Q: What does r2SCAN give for the Te_i defect in monoclinic Dy2O3 (remark: 4f moments left out)?
A: The excess volume of the cell with one added Te atom over the pristine cell is 29.4 Å³ and the change in total cell magnetisation on addition of one tellurium atom is 0.00 Bohr magnetons.